DFT results

[DFT-r2SCAN] hexagonal chromium nitride (CrN) in P-6m2, no. 187, spin polarisation off: G-modulus = 248 GPa, modulus of elasticity = 613 GPa; vs observed: CrN (B1-NaCl, Fm-3m): Young's modulus 400 GPa
[DFT-PBEsol] orthorhombic CrNiSi in Pnma, no. 62: highest magnetic moment on any atom = 1.72 μB, volume magnetization μ0M = 0.00 T, abs((N_↑ − N_↓)/(N_↑ + N_↓)) at EF = 0.00 %, energetic preference for ferromagnetism over the lowest-lying alternative ordering = -29 meV per magnetic atom
[DFT-r2SCAN] Lu8O11 in P212121, no spin: computed direct band gap = 1.54 eV
[r2SCAN+rVV10] NbPTe3Se in P-1: volume per atom = 26.9 Å3/atom